Simulation summary

## Si0.5Ge0.5(100), with OH on each dimer's Si and H on its Ge, on alternate sides of the row, Ru atom (in O3Ru; bonded to 3 O, and to Ge of the surface) of reacted RuO4 (split into O2Ru (on Ge and Si), O (on Si) and O (on Ge and Si)), coverage 0.82 per nm²
r2SCAN ΔSCF on r2SCAN+rVV10 geometries results
remark: not checked against measurements; one random arrangement of the alloy; other products may be lower; less sure, as electrons probably drifted into a level that the hole pulls down; less sure for a transition metal in a compound
Ru 3d5/2 chemical shift referenced to the ruthenium atom bonded to 4 O in the free RuO4 molecule: -9.81 eV
final-state contribution to the Ru 3d5/2 core-level shift relative to Ru bonded to 4 O in gas-phase RuO4: -3.33 eV

## Ge(100)-(2×1), with one H on each dimer atom, Ru atom (in HO3Ru; bonded to 3 O, and to 2 Ge of the surface) of reacted RuO4 (split into GeHO3Ru (with GeH from the slab, on Ge) and O (on Ge)), coverage 0.78 per nm²
r2SCAN ΔSCF on r2SCAN+rVV10 geometries results
remark: not checked against measurements; other products may be lower; less sure, as electrons probably drifted into a level that the hole pulls down; less sure for a transition metal in a compound
Ru 3d5/2 chemical shift referenced to the ruthenium atom bonded to 4 O in the free RuO4 molecule: -8.75 eV
final-state contribution to the Ru 3d5/2 core-level shift relative to Ru bonded to 4 O in gas-phase RuO4: -4.01 eV

## bare Cu(100), Ru atom (bonded to H and 6 C, and to 4 Cu of the surface) of intact adsorbed Ru(EtCp)2, coverage 0.99 per nm²
PBEsol ΔSCF on r2SCAN+rVV10 geometries results
remark: not checked against measurements; partly dissociated, with a bond stretched by over 18%; less sure for a transition metal in a compound
core-level Ru 3d5/2 binding-energy shift (relative to Ru bonded to 10 C in gaseous Ru(EtCp)2, after adding the adsorbate-free surface's work function): -1.14 eV

## (NH2 + H)/Si(100)-(2×1) (one pair per dimer, all NH2 on one side of the row), Ru atom (in O2Ru; bonded to 2 O, and to 3 Si of the surface) of reacted RuO4 (split into ORu (on Si) and 3 × O (on Si)), surface coverage 0.85 nm⁻²
r2SCAN ΔSCF on r2SCAN+rVV10 geometries results
remark: not checked against measurements; other products may be lower; less sure, as electrons probably drifted into a level that the hole pulls down; less sure for a transition metal in a compound
Ru 3d5/2 chemical shift referenced to the ruthenium atom bonded to 4 O in the free RuO4 molecule: -11.97 eV
final-state contribution to the Ru 3d5/2 core-level shift relative to Ru bonded to 4 O in gas-phase RuO4: -3.70 eV